First-principles data

Formula & Space group & Functional & Bulk modulus K [GPa] \\
\hline
tetragonal BaCu$_2$Si$_2$N & I4/mmm & MACE-MPA-0 (machine-learned potential) & 81 \\
Ta2MoWN4 & Amm2 & HSE06 & 386 \\
tetragonal Cs$_2$GeCl$_4$Br$_2$ & I4/mmm & LDA & 19 \\
tetragonal WRhCu$_2$ & P4/mmm & HSE06 & 211 \\
rhombohedral Cu$_3$TaSe$_3$Te & R3m & PBEsol & 40 \\
orthorhombic K$_2$Mg$_3$GeP$_4$ & C222 & PBEsol & 26 \\
monoclinic In$_3$GaTeSe$_2$S & Cm & rVV10 & 26 \\
orthorhombic Hf$_4$N$_4$At$_3$Br & Fmm2 & HSE06+D3(BJ) & 49 \\
tetragonal RuRh$_2$Pd & P4/mmm & MACE-MPA-0 (machine-learned potential) & 248 \\
Be2PN3 & Cmc21 & r²SCAN & 230 \\
tetragonal CuGa$_2$AsTe$_2$ & I$\bar{4}$m2 & PET-MAD-S 1.6 (machine-learned potential) & 54 \\
monoclinic ZrSn$_2$S$_4$Se$_2$ & Cm & HSE06+D3(BJ) & 41 \\
Li2MgSnSe3S & P1 & PBEsol & 33 \\
BaLaZn2Si2 & P-3m1 & PBEsol & 64 \\
monoclinic Mg$_2$Zn$_3$Se$_3$TeS & Cm & MACE-MPA-0+D3(BJ) (machine-learned potential) & 55 \\
Zr4Zn3In & P4/mmm & PBEsol & 110 \\